Computed values

CaZnIn₄ [Cmcm] by DFT-LDA (remark: doubtful: it includes the strain energy of another functional's geometry) -> formation energy -0.23 eV per atom